Calculated properties

At the DFT-LDA level, InAlAg2Sc2 (Pm, No. 6) (remark: doubtful: it includes the strain energy of another functional's geometry) shows an energy of mixing from ScAgIn and ScAgAl in the P-6m2 structure of 12.36 meV/atom. At the optB88-vdW level, In3AlAg4Sc4 (Imm2, No. 44) (remark: doubtful: it includes the strain energy of another functional's geometry) shows an energy of mixing from ScAgIn and ScAgAl in the P-6m2 structure of 2.805 meV/atom.